First-principles data

With r2SCAN-D4//ωB97X-D3(BJ), we obtain for the reactant-side complex on the gas-phase abstraction pathway from TaF5 + H to TaF4 + HF (2S+1 = 2) (remark: not checked against measurements; strong spin-orbit coupling is left out) an enthalpy change from the free reactants at 298 K of 0.3 kJ mol⁻¹.
With PBE0-D3(BJ)//ωB97X-D3(BJ), we obtain for an intermediate in the gas-phase exchange of ligands between ZrF4 and BH3 to give ZrHF3 and BH2F (singlet state, old and new bonds both present) (remark: not checked against measurements) an enthalpy change from the free reactants at 298 K of -70.9 kJ mol⁻¹.
Calculations on an intermediate of the gas-phase reaction MoO2Br2 + SiH3OSiOSiH3 → MoO2(SiBr(OSiH3)2)Br (singlet, with both the old and the new bonds; second reactant: a molecular model of a twofold Si, which is a silylene; surface modeled: silica) with PBE0-D3(BJ)//ωB97X-D3(BJ) (remark: not checked against measurements) yield an enthalpy change from the free reactants at 298 K of -124.3 kJ mol⁻¹.
With r2SCAN-D4//ωB97X-D3(BJ), we obtain for the reactant complex of the gas-phase reaction Si(CH3)3(NHSi(CH3)3) + Si(O)(OSiH3)2 → Si(CH3)3(NHSi(OSiH3)2(OSi(CH3)3)) (singlet; second reactant: a molecular model of a silanone, which is an Si=O; surface modeled: silica) (remark: not checked against measurements) an enthalpy change from the free reactants at 298 K of -147.8 kJ mol⁻¹.
With r2SCAN-D4//ωB97X-D3(BJ), we obtain for the product complex of the gas-phase silylation Rh(acac)3 + SiH4 → Rh(SiH3)(acac)2 + Hacac (singlet; Hacac: acetylacetone (enol), acac: acetylacetonate) (remark: not checked against measurements) an enthalpy change from the free reactants at 298 K of -12.9 kJ mol⁻¹.
With PBE0-D3(BJ)//ωB97X-D3(BJ), we obtain for the reactant complex of the gas-phase reaction CH3CH2OH + cyclo[OSiH2OSiH2] → CH3CH2OSiH2OSiH2OH (singlet; second reactant: a molecular model of a siloxane ring of two Si; surface modeled: silica) (remark: not checked against measurements) an enthalpy change from the free reactants at 298 K of -31.6 kJ mol⁻¹.
With r2SCAN-D4//ωB97X-D3(BJ), we obtain for the reactant complex of the gas-phase oxygen transfer WO3 + CO → WO2 + CO2 (singlet state) (remark: not checked against measurements) an enthalpy change from the free reactants at 298 K of -144.6 kJ mol⁻¹.
With r2SCAN-D4//ωB97X-D3(BJ), we obtain for an intermediate of the gas-phase ligand exchange Rh(CH2CHCHCH2)Cp + AlH3 → RhH(CH2CHCHCH2) + AlH2Cp (singlet, with both the old and the new bonds) (remark: not checked against measurements) an enthalpy change from the free reactants at 298 K of -94.6 kJ mol⁻¹.
With ωB97M-V//ωB97X-D3(BJ) (ωB97X-V for some structures), we obtain for the reactant complex of the gas-phase oxidative addition Ru(cymene) + SiH2Cl2 → RuH(SiHCl2)(cymene) (triplet; cymene: p-cymene) (remark: not checked against measurements) an enthalpy change from the free reactants at 298 K of -20.8 kJ mol⁻¹.
Calculations on the reactant complex of the gas-phase reaction Ru(EtCp)(dmpd) + Si(OH)(NH2)3 → Ru(OSi(NH2)3)(EtCp) + Hdmpd (singlet; second reactant: a molecular model of a silanol on nitride; surface modeled: silicon nitride; Hdmpd: 2,4-dimethyl-1,3-pentadiene, dmpd: 2,4-dimethylpentadienyl) with PW6B95-D3(BJ)//ωB97X-D3(BJ) (remark: not checked against measurements) yield an enthalpy change from the free reactants at 298 K of -38.9 kJ mol⁻¹.
With PBE0-D3(BJ)//ωB97X-D3(BJ), we obtain for the post-reaction complex of the gas-phase protolysis GaF3 + HI → GaF2I + HF (singlet state) (remark: not checked against measurements) an enthalpy change from the free reactants at 298 K of -100.2 kJ mol⁻¹.
Calculations on the pre-reactive complex for the protonolysis reaction TaBr5 + N2H4 → Ta(NH2NH)Br4 + HBr in the gas phase (singlet state) with PW6B95-D3(BJ)//ωB97X-D3(BJ) (remark: not checked against measurements) yield an enthalpy change from the free reactants at 298 K of -119.7 kJ mol⁻¹.
Calculations on the pre-reactive complex for the protonolysis reaction IrCl3 + HI → IrCl2I + HCl in the gas phase (triplet spin state) with PW6B95-D3(BJ)//ωB97X-D3(BJ) (remark: not checked against measurements; a run didn't converge; strong spin-orbit coupling is left out) yield an enthalpy change from the free reactants at 298 K of -74.5 kJ mol⁻¹.
Calculations on the reactant complex of the gas-phase oxidative addition RhCl(CO)2 + CH4 → RhH(CH3)Cl(CO)2 (singlet) with r2SCAN-D4//ωB97X-D3(BJ) (remark: not checked against measurements) yield an enthalpy change from the free reactants at 298 K of -41.3 kJ mol⁻¹.
With PW6B95-D3(BJ)//ωB97X-D3(BJ), we obtain for an intermediate of the gas-phase oxidative addition Rh(EtCp) + SiH4 → RhH(EtCp)(SiH3) (spin triplet, original bonds retained alongside the new ones) (remark: not checked against measurements) an enthalpy change from the free reactants at 298 K of -110.4 kJ mol⁻¹.